formula & symmetry & case & functional & remark & result & measured \\
\hline
ScFe$_{4}$Ga$_{8}$ & I4/mmm, No. 139 & (111) slab & r²SCAN & - & specific surface energy 1.3 J/m² & - \\
Ti$_{2}$P & Pnma, No. 62 & (210) slab & r²SCAN & - & specific surface energy 2.0 J/m² & - \\
AgAu$_{4}$Zn$_{2}$Al & P4/mmm, No. 123 & - & r²SCAN+rVV10 & - & calculated E$_{g}$ 0.0 eV & - \\
ZnSnSb2 & R3m & - & r²SCAN+rVV10 & - & theoretical density 5.73 g/cc; formation energy with respect to competing phases 30 meV atom⁻¹; E$_{coh}$ 2.74 eV/atom; DOS at the Fermi level 0.08 per eV per atom & ZnSnSb2 (sphalerite, F-43m): density 5.67 g/cm³ \\
CaVC & P1, No. 1 & - & r²SCAN & - & ΔH$_{f}$ -0.3 eV/atom & - \\
FeNb2O7 & P-1 & - & r²SCAN+U+rVV10 & - & ΔH$_{f}$ -2.5 eV/atom & - \\
SrMn(CO3)2 & R-3 & - & r²SCAN+U & - & maximum atomic magnetic moment μ$_{max}$ 4.29 μ_B; magnetization 0.00 T; FM stabilisation energy against the most favourable competing order -4 meV per magnetic atom & - \\
SrZnSb$_{3}$ & P2$_{1}$/m, No. 11 & - & r²SCAN & - & theoretical density 5.98 g/cc; formation energy with respect to competing phases 8 meV atom⁻¹; E$_{coh}$ 2.72 eV/atom; DOS at the Fermi level 0.07 per eV per atom & - \\
Ti$_{7}$CrAl$_{4}$N$_{4}$ & P6$_{3}$mc, No. 186 & - & r²SCAN & - & bulk elastic modulus 161 GPa & - \\
ScInSb$_{2}$ & C222$_{1}$, No. 20 & - & r²SCAN+rVV10 & - & ΔH$_{f}$ -0.5 eV/atom & - \\
Ni$_{2}$MoO$_{5}$ & P$\bar{1}$, No. 2 & - & r²SCAN+U & the magnetic order is undecided & net magnetic moment μ 0.2 Bohr magnetons per atom & - \\
AsS$_{2}$ & P2$_{1}$, No. 4 & - & diffusion Monte Carlo on cohesion (with LDA's fixed nodes) & - & atomisation energy per atom calculated with diffusion QMC 2.97 eV/atom & - \\
V2(CN2)N2 & Cmc21 & (021) surface & r²SCAN & - & specific surface energy 0.7 J/m² & - \\
BaLa$_{2}$MnO$_{6}$ & C2/m, No. 12 & - & r²SCAN+U & - & theoretical density 5.78 g/cc; formation energy with respect to competing phases 158 meV atom⁻¹ & - \\
Hf4ZrC5 & I4/m & - & r²SCAN & - & modulus of rigidity 189 GPa; Young's modulus 451 GPa & - \\
NiPd$_{9}$Sn$_{2}$ & P$\bar{3}$m1, No. 164 & - & r²SCAN & - & net magnetic moment μ 0.1 Bohr magnetons per atom & - \\